Computed values

With DFT-r2SCAN, we obtain for a neutral Ir vacancy defect (Vac_Ir) in Cu3Au-type NbIr3 (Ir-rich) a formation energy of 3.13 eV.

With r²SCAN+rVV10 with HSE06 band edges, we obtain for P on Si's site in stannite Cu2CdSiTe4 (space group I-42m) a transition level above valence band (+1/0) of 0.63 eV, a transition level below conduction band (+1/0) of 0.67 eV, a transition level above valence band (0/-1) of 1.03 eV and a transition level below conduction band (0/-1) of 0.27 eV.

With DFT-r2SCAN, we obtain for cubic PtAlSi (100) (space group F-43m, #216) (terminated by half a layer of Pt, with AlSi beneath) a work function of 4.71 eV.

Calculations on an isolated Ag solute atom in hexagonal Sc5Si3 (space group P63/mcm, #193) with DFT-r2SCAN (remark: it replaces Si) yield a heat of solution at saturation of 0.49 eV and a change of volume of 5.9 Å³ per solute atom.

Calculations on a La vacancy defect (Vac_La) in double perovskite La2ZnPtO6 with r²SCAN with HSE06 band edges (remark: further charges may be stable) yield a zero phonon line (electron capture at charge -2) of 2.46 eV, a relaxation energy (electron capture at charge -2) of 0.68 eV, a mean phonon energy (electron capture at charge -2) of 60 meV, a lower bound on the Huang Rhys factor (electron capture at charge -2) of 11.5, a classical barrier to nonradiative capture (electron capture at charge -2) of 1.16 eV and an emission peak if radiative (electron capture at charge -2) of 1.78 eV.

Calculations on chalcopyrite ZnSiN2 (101) (terminated by half a layer of N, with Zn beneath, from the bulk band edges) with DFT-HSE06 yield an ionization energy of 6.77 eV.

Calculations on the (001) surface of Zn2SiO4 (space group I-42d) (ending in 2 O over half a plane of Zn and Si) with DFT-r2SCAN yield a surface energy of 1.37 J/m².

With DFT-HSE06, we obtain for N vacancy in Ta3O6N (space group Cm) (site 2a at 0.94 0 0.79) (remark: further charges may be stable; By its imaginary polar vibration the perfect crystal would distort at 0 K, and these numbers are for the undistorted form) a transition level above valence band (+3/+2) of 2.59 eV, a transition level below conduction band (+3/+2) of 0.74 eV, a transition level above valence band (+2/+1) of 2.79 eV and a transition level below conduction band (+2/+1) of 0.54 eV.

Calculations on Ce incorporated on the Hf sublattice (Ce_Hf) in orthorhombic HfO2 (space group Pca21, #29) with DFT-HSE06 yield an emission width at 300 K (hole capture at charge -1) of 0.68 eV.

With DFT-r2SCAN, we obtain for rhombohedral Zr2Ru3Sb2 (01-15) (space group R3m, #160) (Sb-terminated, with Ru beneath, from the bulk band edges) an ionization energy of 4.13 eV.

With r²SCAN+rVV10 with HSE06 band edges, we obtain for a Te vacancy defect (Vac_Te) in chalcopyrite AgGaTe2 (in the growth that favours it most) a formation energy with Fermi level at valence band top (charge +2) of 1.87 eV, a formation energy with Fermi level at valence band top (charge +1) of 2.52 eV, a formation energy with Fermi level at valence band top (charge 0) of 1.95 eV, a formation energy with Fermi level at valence band top (charge -1) of 2.58 eV and a formation energy with Fermi level at valence band top (charge -2) of 3.39 eV.

Calculations on Si on Mg's site in Cu2MgSiS4 (space group I-42m) with r²SCAN with HSE06 band edges yield a unpaired electrons (charge +2) of 0.00, a unpaired electrons (charge +1) of 1, a unpaired electrons (charge 0) of 0.00, a unpaired electrons (charge -1) of 1 and a unpaired electrons (charge -2) of 0.00.

With DFT-r2SCAN, we obtain for a self-trapped hole polaron in triclinic WO3 (space group P-1, #2) a trapping energy of 0.35 eV, a level above valence band of 1.05 eV and a distortion energy of 0.70 eV.

With DFT-HSE06, we obtain for tetragonal Zr3SiO8 (112) (space group I-42m, #121) (O-terminated, with O and 2 O beneath, from the bulk band edges) an ionization energy of 8.06 eV.

Calculations on orthorhombic SrRuO3 (110) (space group C2221, #20) (Sr-terminated, with O beneath) with DFT-r2SCAN yield an outer atoms move out from slab middle (Sr) of -0.33 Å.

Calculations on Mg incorporated on the Y sublattice (Mg_Y) in monoclinic SrYF5 (space group C2/c, #15) with r²SCAN with HSE06 band edges (remark: further charges may be stable) yield a zero phonon line (electron capture at charge 0) of 7.72 eV, a relaxation energy (electron capture at charge 0) of 2.68 eV, a mean phonon energy (electron capture at charge 0) of 52 meV, a lower bound on the Huang Rhys factor (electron capture at charge 0) of 51.8, a classical barrier to nonradiative capture (electron capture at charge 0) of 2.37 eV and an emission peak if radiative (electron capture at charge 0) of 5.04 eV.

With DFT-HSE06, we obtain for the (110) surface of K4ZnBi2 (space group C2221) (ending in half a plane of K over K, from the bulk band edges) an electron affinity of 1.71 eV.

With DFT-r2SCAN, we obtain for the (100) surface of SrGa2O4 (space group P21/c) (ending in O over Sr) a surface energy of 1.05 J/m².

Calculations on interstitial H (H_i) in zinc-blende CdS with DFT-HSE06 yield a transition level above valence band (+1/0) of 2.08 eV and a transition level below conduction band (+1/0) of 0.03 eV.

With r²SCAN with HSE06 band edges, we obtain for P incorporated on the Se sublattice (P_Se) in ullmannite-type IrSbSe a transition level above valence band (0/-1) of 0.01 eV and a transition level below conduction band (0/-1) of 1.89 eV.

With DFT-r2SCAN, we obtain for a neutral Mg vacancy defect (Vac_Mg) in trigonal CaMg2As2 (space group P-3m1, #164) (Mg-rich) a formation energy of 3.35 eV.

Calculations on F incorporated on the Se sublattice (F_Se) in β-GaSe (in the growth that favours it most) with r²SCAN+rVV10 with HSE06 band edges yield a formation energy with Fermi level at valence band top (charge +1) of 1.04 eV, a formation energy with Fermi level at valence band top (charge 0) of 1.79 eV and a formation energy with Fermi level at valence band top (charge -1) of 2.62 eV.

Calculations on orthorhombic V4SiC2 (130) (space group Cmcm, #63) (Si-terminated, with V beneath) with DFT-r2SCAN yield a surface energy of 2.00 J/m².

Calculations on Cl on O's site in Mg3ZnO4 (space group Pmmm) (site 2s at 0.5 0 0.24) with DFT-HSE06 yield a transition level above valence band (+1/0) of 4.85 eV and a transition level below conduction band (+1/0) of 0.03 eV.